Calculated properties

| Formula | System | Functional | Remark | ¹⁷O NMR quadrupolar coupling parameter C_Q [MHz] |
|---|---|---|---|---|
| amorphous form of InGaZnO4 | O atom (bonded to 2 In and 1 Ga; 3.17 Å from the defect) at interstitial H (charge -1; as a hydroxyl; nearest metals Ga at 2.5 Å, Ga at 2.5 Å, Zn at 2.6 Å, Zn at 3.0 Å and In at 3.3 Å) | LAK on r2SCAN geometries | such values missed their lab check; a learned potential made the glass; it may ionize in a larger cell; metals trap two of the electrons, and in HSE06 such forms are almost never as stable as charge +1; includes a lasting rearrangement of the glass | 5.23 |